DFT results

Crystal & Case & Method & Remark & Core-level C 1s binding-energy shift (relative to C bonded to H, 2 C and Hf in gaseous HfCp(NMe2)3) [eV] \\
\hline
α-cristobalite SiO2(101) surface with 4.9 single silanol groups per nm² & C atom (in C7H12HfNO; bonded to H, 2 C and Hf; one of 5 alike) of the adsorbed product of the step O-Hf(C5H5)(NMe2)2* + H2O → O-Hf(C5H5)(NMe2)(OH)* + HNMe2 (earlier: HfCp(NMe2)3 binds at O-H and loses NMe2 as HNMe2), coverage 0.61 × 10¹⁴ cm⁻² & HSE06 ΔSCF on r2SCAN+rVV10 geometries & not checked against measurements; the product may have lower forms & 0.39 \\